NiCrSe4 (P2/m)
functional: r2SCAN+rVV10
cell volume per atom: 19.3 Å³/atom

BiRu2O6 (P-31m)
functional: r2SCAN meta-GGA
cell volume per atom: 12.8 Å³/atom